DFT results

Within r2SCAN, AgCd2AlSe4 (100) (space group #121) (9.0 Å film) is found to have a surface energy σ of 0.59 J m⁻².
Within r2SCAN, Ca6Pt5Ag (010) (space group #65) (14.6 Å film) is found to have a surface energy σ of 0.83 J m⁻².
SrGaAlSe4 (101) (space group #125) (4.8 Å film) was studied in r2SCAN, where its surface energy σ equals 0.32 J m⁻².
KLi2Sb (100) (space group #59) (14.2 Å film) was studied in PBEsol, where its surface energy σ equals 0.53 J m⁻².